Computed values

formula & system & functional & result \\
\hline
transition state for the gas-phase ligand-exchange reaction WO$_2$Cl$_2$ + Zn(C$_2$H$_5$)$_2$ → WO$_2$(C$_2$H$_5$)Cl + Zn(C$_2$H$_5$)Cl & singlet path & ωB97X-D3(BJ) & Zn···Cl separation in the nascent bond 3.09 angstrom; Mayer's bond order for the nascent zinc-chlorine bond 0.04 \\
gaseous ZnCl2(py)⁻ & doublet, anion of: dichloro(pyridine)zinc & ωB97X-D3(BJ) & distance between the central Zn atom and a coordinating Cl atom 2.209 angstrom; distance between Zn and N 1.925 angstrom; angle between two Zn–Cl bonds 123 °; Cl–Zn–N angle 118 ° \\
gaseous ZnCl(OSiH3)⁻ & doublet, anion of: chloro(siloxo)zinc & ωB97X-D3(BJ) & distance between Zn and Cl 2.285 angstrom; distance between Zn and O 1.909 angstrom; Cl–Zn–O angle 113 ° \\
gaseous ZnCl2(thf) & thf: tetrahydrofuran & PBE0-D3(BJ) & d(Zn-Cl), centre to ligand 2.118 angstrom; d(Zn-O), centre to ligand 2.078 angstrom; q(Zn) of the central atom, IAO 1.38 e; Bader partial charge on the Zn centre 1.17 e \\